Calculated properties

r2SCAN run on Cd12Ge17B8O58 (space group P-4) finished: cohesive energy E_coh = 4.93 eV per atom
r2SCAN run on ytterbium dichloride (YbCl2) (space group Pbca) finished: cohesive energy E_coh = 4.16 eV per atom
diffusion Monte Carlo run on dicesium carbonate (Cs2CO3) (space group P2_1/c), r2SCAN-optimized structure finished: cohesive energy E_coh = 4.84 eV per atom
r2SCAN+rVV10 run on CeOs4P12 (space group Im-3) finished: cohesive energy E_coh = 5.50 eV per atom
r2SCAN+rVV10 run on Na2Zn3(SeO3)4 (space group C2/c) finished: cohesive energy E_coh = 3.84 eV per atom
RPA run on tellurobismuthite (dibismuth tritelluride), structure relaxed with r2SCAN+rVV10 finished: cohesive energy E_coh = 2.59 eV per atom [experiment: cohesive energy = 2.34 eV per atom (heats of formation)]
r2SCAN run on Tl2Hg3Se4 (space group C2/c) finished: cohesive energy E_coh = 2.09 eV per atom
r2SCAN run on zirconium tin carbide MAX phase (space group P6_3/mmc) finished: cohesive energy E_coh = 6.44 eV per atom
r2SCAN+rVV10 run on paraguanajuatite (dibismuth triselenide) finished: cohesive energy E_coh = 3.08 eV per atom [experiment: cohesive energy = 2.62 eV per atom (heats of formation)]
r2SCAN run on cubic chromium(III) nitride finished: cohesive energy E_coh = 5.00 eV per atom [experiment: cohesive energy = 5.14 eV per atom (NaCl type)]
r2SCAN run on YbAgGe (space group P-62m) finished: cohesive energy E_coh = 3.49 eV per atom
r2SCAN run on gamma-InSe (space group R3m) finished: cohesive energy E_coh = 3.14 eV per atom